Computed values

According to r²SCAN, YAgTe$_{2}$ (space group P$\bar{4}$2$_{1}$m, no. 113) has a calculated band-gap energy of 1.10 eV.

At the r²SCAN level, BaSi$_{6}$ON$_{8}$ (space group Imm2, no. 44) shows a bulk modulus B$_{0}$ of 180 GPa.